First-principles data

r2SCAN+rVV10 with HSE06 band edges predicts that a Sn_P center in zinc-blende indium(III) phosphide has an E_ZPL (electron capture, initial charge 0) of 0.73 eV, a lattice relaxation energy for electron capture by the 0 charge state of 0.23 eV, a mean phonon energy Eph for capture of an electron by the 0 charge state of 24 meV, a lower limit of the Huang-Rhys parameter for electron capture at q = 0 of 9.9, a classical electron capture barrier ΔEb (initial charge 0) of 0.27 eV and a vertical emission energy for radiative electron capture by the 0 state of 0.50 eV.
r2SCAN with HSE06 band edges predicts that a V_S center in CZSiS (Pmn2_1) (4b site (0.24, 0.83, 0.87)) (remark: further charges may be stable) has a zero-phonon line (ZPL) for hole capture at q = -1 of 1.54 eV, a Franck–Condon shift for hole capture at charge -1 of 0.33 eV, a luminescence peak if a centre of charge -1 captures a hole radiatively of 1.22 eV and an emission linewidth at 300 K for hole capture by the -1 charge state of 0.32 eV.
r2SCAN with HSE06 band edges gives a Ba_Mg center in Ba2MgC6O6N6 (R-3) an E_ZPL (electron capture, initial charge +1) of 4.98 eV, a lattice relaxation energy for electron capture by the +1 charge state of 1.16 eV, a mean phonon energy Eph for capture of an electron by the +1 charge state of 110 meV, a classical electron capture barrier ΔEb (initial charge +1) of 3.17 eV, a vertical emission energy for radiative electron capture by the +1 state of 3.83 eV and an emission FWHM at 300 K for electron capture in charge state +1 of 0.85 eV.
r2SCAN with HSE06 band edges predicts that a V_H center in LiMg4Os2H13 (P6_3/mmc) (2b site (0, 0, 0.25)) (remark: further charges may be stable) has a zero-phonon line (ZPL) for hole capture at q = 0 of 3.16 eV, a Franck–Condon shift for hole capture at charge 0 of 1.16 eV, a mean energy of the phonons coupled to hole capture by a centre of charge 0 of 50 meV, a HR factor S, lower limit (h⁺ capture, charge state 0) of 23.4, a classical activation barrier to radiationless hole capture at a centre of charge 0 of 0.85 eV and a luminescence peak if a centre of charge 0 captures a hole radiatively of 1.99 eV.
r2SCAN with HSE06 band edges predicts that a Li_Ca center in CaGaO(BO3) (Ccc2) has an E_ZPL (electron capture, initial charge 0) of 3.84 eV, a lattice relaxation energy for electron capture by the 0 charge state of 1.32 eV, a mean phonon energy Eph for capture of an electron by the 0 charge state of 87 meV, a classical electron capture barrier ΔEb (initial charge 0) of 1.20 eV, a vertical emission energy for radiative electron capture by the 0 state of 2.52 eV and an emission FWHM at 300 K for electron capture in charge state 0 of 0.83 eV.
r2SCAN with HSE06 band edges predicts that a Br_C center in carbon (Fd-3m) has a zero-phonon line (ZPL) for hole capture at q = 0 of 3.05 eV, a Franck–Condon shift for hole capture at charge 0 of 0.61 eV, a mean energy of the phonons coupled to hole capture by a centre of charge 0 of 72 meV, a HR factor S, lower limit (h⁺ capture, charge state 0) of 8.4, a classical activation barrier to radiationless hole capture at a centre of charge 0 of 2.44 eV and a luminescence peak if a centre of charge 0 captures a hole radiatively of 2.44 eV.
r2SCAN with HSE06 band edges gives a Ni_Zn center in Zn3BeSe4 (P-43m) a zero-phonon line (ZPL) for hole capture at q = -1 of 1.88 eV, a Franck–Condon shift for hole capture at charge -1 of 0.25 eV, a mean energy of the phonons coupled to hole capture by a centre of charge -1 of 31 meV, a HR factor S, lower limit (h⁺ capture, charge state -1) of 8.1, a classical activation barrier to radiationless hole capture at a centre of charge -1 of 2.65 eV and a luminescence peak if a centre of charge -1 captures a hole radiatively of 1.63 eV.
r2SCAN with HSE06 band edges gives a Tm_Li center in Li4SeO5 (C2/c) (Wyck. 8f, x/a = 0.11, y/b = 0.17, z/c = 0.44) (remark: further charges may be stable) a zero-phonon line (ZPL) for hole capture at q = 0 of 2.45 eV, a Franck–Condon shift for hole capture at charge 0 of 1.15 eV, a mean energy of the phonons coupled to hole capture by a centre of charge 0 of 62 meV, a HR factor S, lower limit (h⁺ capture, charge state 0) of 18.6, a classical activation barrier to radiationless hole capture at a centre of charge 0 of 0.37 eV and a luminescence peak if a centre of charge 0 captures a hole radiatively of 1.30 eV.